formula & symmetry & system & method & remark & result \\
\hline
TiCuAl & P3m1 & - & GGA-PBE & - & lattice parameter along the a axis 2.781 Å; length of lattice vector c 6.718 Å; ρ 5.106 g/cm³; average nearest-neighbor distance 2.687 Å \\
In$_4$Sb$_3$As & Amm2 & - & r²SCAN+D4 & - & calculated band gap E$_g$ 0.0 eV \\
Mn & Im-3m & - & GGA-PBE & not the ground state & net magnetic moment μ 0.8 μB per atom \\
ZrGeO4 & P-4m2 & - & HSEsol & - & calculated band gap E$_g$ 2.3 eV \\
VZr$_3$SSe$_7$ & P3m1 & using the HfZr$_3$SSe$_7$ cell parameters & LDA & - & electronic density of states near the Fermi level (within about 0.4 eV) 0.365 states/eV per atom; spin polarization P close to the Fermi level 53.16 %; max. atomic spin moment m$_s$ 1.254 μ_B \\
BaCaMg$_4$Bi$_4$ & P2/m & - & PET-OMat-S (machine-learned potential) & without LO-TO splitting & maximum zone-center phonon frequency (no LO-TO splitting) 236 cm-1 \\
Mg$_2$ZnO$_3$ & P-3m1 & - & MACE-MPA-0 (machine-learned potential) & - & volume per atom 10 Å³/atom \\
CrNbSe$_4$ & - & free-standing 2D crystal & r²SCAN & - & electronic density of states near the Fermi level (within about 0.2 eV) 0.261 states/eV per atom; spin polarization P close to the Fermi level -11.37 %; max. atomic spin moment m$_s$ 2.602 μ_B \\